First-principles data

At the r2SCAN molecular dynamics level, a recoiling O atom in InGaZnO4 (layered, Ga/Zn-ordered structure, axes b < a < c, bonded to 3 In and 1 Zn, 182-atom cell at 0 K, kicked along [0.04 1 0.49], 31° from pointing at a bonded neighbour, on a line that passes 1.1 Å from the O atom 2.6 Å ahead, one trajectory after a recoil of 20.6 eV) (remark: may be off, as a trajectory didn't conserve energy well) shows a kinetic energy of the struck atom (at 28.57 fs) of 4.92 eV, a kinetic energy of the struck atom (at 42.39 fs) of 2.23 eV, a kinetic energy of the struck atom (at 64.94 fs) of 0.45 eV, a kinetic energy of the struck atom (at 94.82 fs) of 0.11 eV, a kinetic energy of the struck atom (at 139.4 fs) of 0.39 eV and a kinetic energy of the struck atom (at 210.13 fs) of 0.25 eV.
According to r2SCAN molecular dynamics, a recoiling Ga atom in InGaAs2 (CuAu-type ordered zincblende, As_4 first-neighbour shell, 144 atoms, T = 0 K, direction [-0.61 -1 0.69] at 12° to the closest bond, passing 0.5 Å from the As atom 2.4 Å ahead, one MD run with a 15.7 eV recoil) has a kinetic energy of the struck atom (at 650.39 fs) of 0.03 eV and a kinetic energy of the struck atom (at 980.39 fs) of 0.02 eV.
According to r2SCAN molecular dynamics, a recoiling O atom in cubic MgO in Fm-3m (one simulation of a primary knock-on atom with 6 bonds to magnesium, 0 K cell of 184 atoms, launched with 42.8 eV roughly 3° off [211] and 33° from head-on toward a bonded neighbor, launch line passing 1.1 Å from the magnesium atom 1.8 Å ahead) has a kinetic energy of the struck atom (at 2.48 fs) of 40.52 eV, a kinetic energy of the struck atom (at 3.98 fs) of 36.03 eV, a kinetic energy of the struck atom (at 5.53 fs) of 29.42 eV, a kinetic energy of the struck atom (at 8.42 fs) of 23.00 eV, a kinetic energy of the struck atom (at 12.42 fs) of 18.22 eV and a kinetic energy of the struck atom (at 19.14 fs) of 2.90 eV.
At the r2SCAN molecular dynamics level, a recoiling Al atom in cubic AlAs in F-43m (144-atom simulation box at 0 K, individual trajectory at recoil energy 9.95 eV, 4 bonded As neighbours, impulse along [0.34 0.92 -1] at 49° to the direction towards one of them, Al atom 3.9 Å forward along the recoil axis and 1.0 Å off it) shows a kinetic energy of the struck atom (at 3.99 fs) of 9.48 eV, a kinetic energy of the struck atom (at 5.35 fs) of 9.16 eV, a kinetic energy of the struck atom (at 8.16 fs) of 8.34 eV, a kinetic energy of the struck atom (at 11.12 fs) of 7.47 eV, a kinetic energy of the struck atom (at 15.85 fs) of 6.54 eV and a kinetic energy of the struck atom (at 24.27 fs) of 5.77 eV.
At the r2SCAN molecular dynamics level, a recoiling Sb atom in AlSb in F-43m (bonded to 4 Al, 144-atom cell at 0 K, kicked along [-0.2 -1 -0.57], 29° from pointing at a bonded neighbour, on a line that passes 1.3 Å from the Al atom 2.3 Å ahead, one trajectory after a recoil of 17.2 eV) shows a kinetic energy of the struck atom (at 7.33 fs) of 16.45 eV, a kinetic energy of the struck atom (at 11.77 fs) of 15.18 eV, a kinetic energy of the struck atom (at 16.43 fs) of 13.33 eV, a kinetic energy of the struck atom (at 24.08 fs) of 10.38 eV, a kinetic energy of the struck atom (at 35.33 fs) of 8.05 eV and a kinetic energy of the struck atom (at 50.31 fs) of 6.01 eV.